Computed values

DFT-LDA predicts that RuCoNiSi6 in #156 has an electronic DOS in a window of about ±0.2 eV centered on the Fermi energy of 0.337 states/eV per atom.